* SrCa4Au5 (P4/mmm): r²SCAN mean net atomic charge of Sr from Bader analysis 1.34 e, mean net atomic charge of Ca from Bader analysis 1.39 e, mean net atomic charge of Au from Bader analysis -1.38 e
* SrNi3Ga2 (P6/mmm): r²SCAN plasma energy ħω_p 4.51 eV, rms band velocity at the Fermi level 7.01 ×10⁵ m/s, ρλ 18.4 ×10⁻¹⁶ Ω m², min. plasma freq. 2.33 eV, largest principal value of ωp 7.09 eV, resistivity scaling figure of merit ρλ for the best axis 8.05 ×10⁻¹⁶ Ω m²
* Fr2VS2 (Ibam): r2SCAN+rVV10 electric field gradient Vzz at S 0.34 ×10²¹ V/m², S-site field-gradient asymmetry parameter 0.57, S NQCC (absolute value) 0.576 MHz, highest S NQR frequency 0.303 MHz
* Hf3Te2 (I4/mmm): r2SCAN+rVV10 reflectance trough wavelength 600 nm, reflectance at the dip 34 %
* LaScZn2Ga2 (P-3m1): r²SCAN ε″ (interband, 0.5 eV) 38, ε″ (interband, 0.75 eV) 25, ε″ (interband, 1 eV) 25, ε″ (interband, 1.25 eV) 19, ε″ (interband, 1.5 eV) 17, ε″ (interband, 2 eV) 21
* Sr2Ga2S5 (Pbca): HSE06 calculated direct band gap 3.72 eV, bandgap calculated with spin–orbit coupling (SOC) 3.71 eV
* Sr2VO4Cl (Pbcm): r²SCAN mean net atomic charge of Sr from Bader analysis 1.66 e, mean net atomic charge of V from Bader analysis 2.23 e, mean net atomic charge of O from Bader analysis -1.18 e, mean net atomic charge of Cl from Bader analysis -0.82 e
* K4Pd(PO4)2 (C2/m): r2SCAN shifted to the HSE06 gap direct absorption edge (α = 1 μm⁻¹) 5.11 eV, calculated absorption onset relative to the band gap 1.07 eV, direct absorption edge (α = 10 μm⁻¹) 5.59 eV, direct absorption coefficient at 589 nm 0.00 per μm, η_max of an ideal 0.5 μm thick solar cell (direct transitions only) 0.0 %